Calculated properties

MgCd2Zn3S6 [P31m], (10-10) facet, film 11.7 angstroms in thickness
functional: MACE-MPA-0 (machine-learned potential)
surface energy σ: 0.29 J/m^2

BaLaAu2Sn2 [P-3m1], (11-20) facet, film 7.2 angstroms in thickness
functional: GGA-PBEsol
surface energy σ: 0.94 J/m^2